* rutile magnesium difluoride, interstitial nickel: DFT-r2SCAN (remark: a lower state may be missing) local moment on the Ni atom (charge +1, in its PAW sphere) 0.95 μB, local moment on the Ni atom (charge -1, in its PAW sphere) 0.80 μB